First-principles data

[DFT (r2SCAN)] Ga-Zn-O in the amorphous phase (Ga:Zn at. ratio 1:1), O atom (bonded to 2 Ga at 1.80 to 1.81 Å), quenched, defect-free, sample ID 1 (remark: such values missed their lab check; a learned potential made the glass; the sign means little, as η is near 1): C_Q (e²qQ/h) of ¹⁷O = 4.20 MHz, η_Q = 0.90
[B3LYP-D4/C-PCM with 12 explicit outer waters] aqueous [MoCl2(OH)4]²⁻, octahedral, triplet: mean length of the Mo–Cl bonds = 2.482 angstrom, average Mo–O(hydroxide) bond length = 2.012 angstrom, number of hydrogen bonds donated to outer-sphere water molecules = 3, number of HOH···solute hydrogen bonds from the outer waters = 10
[DFT (r2SCAN)] YAG (Y3Al5O12) in Ia-3d, cubic, lanthanum at the aluminum position (La(Al)), lattice site of multiplicity 16 and Wyckoff letter a, bonded to 6 O, bond lengths averaging 1.92 Å (remark: this charge state isn't settled): distance between La and its nearest neighbor O in the -1 charge state = 2.29 angstrom, Δr(La) from the lattice site, q = -1 = 0.09 angstrom
[RPBE//rev-vdW-DF2] the reaction PH3* → PH2* + H* on Al/Co-terminated CoAl(110) (remark: the saddle is mainly another motion than the bond's breaking): reaction barrier measured from the adsorbed reactant = 0.11 eV, E_a,app (from the gas-phase reactant) = -1.05 eV
[PBEsol + Landauer transport] C at the symmetric (10-12)[1-210] tilt GB in Ru (hcp), at interstitial sites, 1.46 atoms nm⁻² of solute (remark: the same calculation in r2SCAN missed its lab check on pure metals' clean boundaries; may not be converged): excess specific resistance relative to the clean boundary = -0.024 fΩ m², resistance-area product = 0.521 fΩ m², mean reflection coefficient for electrons = 47.4 %, Landauer G/A = 0.9112 ×10¹⁵ S/m²
[RPBE//rev-vdW-DF2] Al(C2H5)Cp adsorbed on Al/Sc-terminated Al3Sc(111) (remark: the same calculation in rev-vdW-DF2 missed its lab check; some starts fell apart, so it may be short-lived): ΔE_f (vs. Al(s), CH4(g), H2(g)) = 8.01 eV
[DFT (r2SCAN)] zinc-blende GeSi in F-43m, cubic, cadmium at the germanium position (Cd(Ge)) (remark: the spin is unsure): number of unpaired electrons per defect of charge 0 = 2, number of unpaired electrons per defect of charge -1 = 1, number of unpaired electrons per defect of charge -2 = 0.0, Cd site-projected magnetic moment inside the PAW augmentation sphere, defect charge 0 = 0.14 Bohr magnetons, Cd site-projected magnetic moment inside the PAW augmentation sphere, defect charge -1 = 0.07 Bohr magnetons
[transition-state theory on RPBE with PBEsol's prefactor] lone copper adatom at an A step on Cu(111) whose edge has titanium in every second site (remark: the same calculation in r2SCAN+rVV10 missed its lab check on barriers; the added element's arrangement is assumed): step-down hop rate per path at 25 °C = 2.6e+07 s⁻¹, step-down hop rate per path at 100 °C = 2.7e+08 s⁻¹, step-down hop rate per path at 250 °C = 3.8e+09 s⁻¹, step-down hop rate per path at 400 °C = 1.7e+10 s⁻¹
[LAK on r²SCAN geometries] a-InGaZnO4 cooled at a rate of 3 × 10¹² K/s, Ga atom (bonded to 5 O at 1.88 to 2.08 Å), quenched, defect-free, sample ID 1 (remark: such values missed their lab check; a learned potential made the glass): C_Q (e²qQ/h) of ⁷¹Ga = -8.9 MHz
[DD-PBE0 on HSE06 geometries] α-Ge, fluorine interstitial paired with a single vacancy (F(i)–V(Ge)), at the measured lattice, charge -2, spin 1/2, about C1 symmetry, nucleus: Ge with 4 Ge at 2.46 to 2.52 Å, 2.52 Å from the atom with the most spin (remark: probably depends on the cell's size; sensitive to the k-mesh): integrated spin magnetization in the atom's Voronoi volume = 0.053 electrons
[ωB97X-D3(BJ)] transition state of the gas-phase abstraction Ru(cymene)(tmm) + CH3 → Ru(cyclo[C(C(CH3)2)CHCHC(CH3)CHCH])(tmm) + CH4, doublet path; cymene: p-cymene, tmm: trimethylenemethane: imag. freq. (abs. value) = 1618 cm-1, Hirshfeld group charge Q of the atoms originating from the first reactant = 0.01 e, fragment spin population of reactant 1 = 0.46
[scalar-relativistic Hartree-Fock] single gas-phase pair of neutral B and Hf atoms, spin treatment: unrestricted, state: lowest found (remark: unlike r2SCAN's): net unpaired electron count at an internuclear distance of 0.3 Å = 3, net unpaired electron count at an internuclear distance of 1.6 Å = 3, net unpaired electron count at an internuclear distance of 1.8 Å = 5
[PW6B95-D3(BJ)//ωB97X-D3(BJ)] SiCl3CH3···Al(CH3)2Cl product complex formed by gas-phase ligand exchange between SiCl4 and Al(CH3)3, spin singlet (remark: not checked against measurements): enthalpy at 298 K with respect to the infinitely separated reactants = -135.2 kJ mol⁻¹
[r²SCAN+rVV10] free-standing (111) slab of polar orthorhombic (Pca21) ZrO2 with 2 cation layers, without surface passivation, polar axis along [001] (remark: not checked against measurements): polar displacement in the middle of the film as a fraction of the bulk value, along the bulk displacement direction = 48 %, magnitude of the in-plane cation off-centering relative to the anions at the slab center = 0.183 angstrom, polar cation shift u_⊥ w.r.t. anions (film center, toward the + face) = 0.006 angstrom
[RPBE-D3//r²SCAN+rVV10] CO2 adsorbed on a bare Cu2O(111) slab, not dissociated, surface concentration 0.81E14 cm-2 (remark: distant slab atoms move, so it may depend on the cell's size; the surface is metastable, as it has a lower form): adsorption energy, negative when adsorption is favourable = -0.15 eV
[HSE06 ΔSCF on r²SCAN+rVV10 geometries] amorphous HfO2 with 6.7 OH groups/nm², surface Hf atom (bonded to 7 O, and to O of the adsorbate; 2.5 Å below the adsorbate-free surface's top heavy atom) beside intact adsorbed Si(OEt)4, θ = 0.84 nm⁻² (remark: its lab check passed, but had no case like this; one small patch, and a learned potential made the glass; its calibration, in a metal, may not carry over; a bond of the surface opens; less sure for a transition metal in a compound): Hf 4f7/2 core-electron binding energy (CEBE) from the adsorbate-free substrate's vacuum level on a scale anchored to one measured line = 21.11 eV
[RPBE//rev-vdW-DF2] Mo(HN(CH3)2)(NH2) adsorbed on Mo/N-terminated β-Mo2N(001) (remark: the same calculation in rev-vdW-DF2 missed its lab check): energy of formation from Mo(s), CH4(g), NH3(g) and H2(g) = 2.41 eV
[LAK on r²SCAN geometries] niobium-doped R3m InGaZnO4 with a dopant concentration of 3.1×10²¹ cm⁻³ (25% of the gallium sites), host crystal with unmixed Ga and Zn layers at its undoped r2SCAN lattice constants, regularly spaced neutral dopants on sites with mirror symmetry only, without spin-orbit effects (remark: not checked against measurements; another form is close in energy, and other methods may prefer it; dopant states pin the Fermi level, so the carrier count is an estimate): Nb share of the CB edge = 2.6 %, energy of the minority-spin conduction band edge relative to the majority-spin edge = 0.079 eV
[ωB97M-V//ωB97X-D3(BJ)] reactant complex (RC) for the insertion reaction TaCl5 + SiCl2 → Ta(SiCl3)Cl4 in the gas phase, spin singlet (remark: not checked against measurements): enthalpy at 298 K with respect to the infinitely separated reactants = -50.3 kJ mol⁻¹
[r²SCAN+rVV10] H-terminated Si(111) (one H per top Si atom) with 0.9 H per nm² replaced by Br, removal of one surface atom as SiBr(g), 1.15 nm² surface cell (remark: not checked against measurements; an upper bound): ΔE_removal at the most favorable site found, with any ligands drawn from the surface = 6.42 eV
[r²SCAN+rVV10 on r²SCAN geometries] extra magnesium atom in a low-density model of amorphous SiO2, energetically preferred site of each cell, arithmetic mean over cells (remark: not checked against measurements; the glass is a bond-switching model): (2+/0) charge transition level above the VBM = 3.28 eV
[DFT (r2SCAN)] near-interfacial V_O in an amorphous Al2O3/InGaZn4O7 bilayer, both layers amorphous, mixed Al/In coordination (2 Al, 1 In), 0.4 Å inside a-Al2O3 from interface 2 (remark: one site in one model; one charge is only metastable; the same calculation in HSE06 missed its lab check): defect level (+1/0) above E_V of a-InGaZn4O7 = 1.38 eV
[r²SCAN on HSE06 geometries] alpha-quartz SiO2 in P3_221, trigonal, fluorine at the oxygen position paired with arsenic at the silicon position (F(O)–As(Si)), charge +1, spin 1/2, about C1 symmetry, nucleus: O with 2 Si at 1.64 Å, 2.59 Å from the atom with the most spin (remark: this charge is never the stable one; the sign means little, as η is near 1): quadrupolar coupling constant χ of oxygen-17 = -4.41 MHz
[rev-vdW-DF2] Al(C2H5)3I* dissociation into Al(C2H5)2I* and C2H5* on the Al-terminated θ-CuAl2(001) surface (remark: this method missed its lab check; the saddle is mainly another motion than the bond's breaking): reaction barrier measured from the adsorbed reactant = 0.38 eV